Simulation summary

DFT-r2SCAN predicts that Ti2WRe in Fm-3m has a shear modulus G of 42 GPa and a modulus of elasticity in tension of 120 GPa. DFT-r2SCAN gives Hf4Ge3 in I-43d a formation energy per atom of -0.7 eV atom⁻¹. DFT-r2SCAN gives the (01-1) surface of La7Ti8Sb8AsO48 in P1 a surface formation energy of 1.0 J/m². DFT-r2SCAN predicts that a LiTa<sub>4</sub>Os<sub>5</sub>(10-1) slab in C2/m, No. 12 has a surface formation energy of 3.1 J/m².